Simulation summary

Sc2S3 (R-3) was studied in DFT-PBEsol, where its lowest optical phonon at the zone centre (negative if imaginary) equals 124.0 cm⁻¹, its mean electronic relative permittivity equals 8.242, its long-wavelength refractive index (mean over directions) equals 2.871 and its birefringence (extraordinary less ordinary index) equals -0.130.
PtRhFeV (#47) (+1% uniaxial strain along [001]) was studied in DFT-PBEsol (remark: doubtful), where its lowest optical phonon at the zone centre (negative if imaginary) equals 105.1 cm⁻¹.